| formula | case | theory | remark | result |
|---|---|---|---|---|
| Hf(NMe2)4 adsorbed on GaN(0001), with OH on three in four of the top Ga atoms and H2O on the rest | coverage 0.95 per nm², intact | r2SCAN+rVV10 | not checked against measurements; the slab has an unscreened polarization field; the surface is metastable, as it has a lower form; at best metastable, as a reacted form is lower in r2SCAN+rVV10 | E$_{ads}$ (negative for stable adsorption) -0.82 eV |
| Ru(CO)4 adsorbed on Ru/Si-terminated CsCl-type RuSi(110) precovered with 10.3 H per nm² | surface cell area 0.97 nm² | rev-vdW-DF2 | this method missed its lab check on clean surfaces; the layer rearranges into a higher form than its reference, and a lower one may exist; it may split as it lands | adsorption energy (negative values indicate binding) -2.98 eV; weakening of adsorption relative to the clean surface (positive if weaker) 0.36 eV |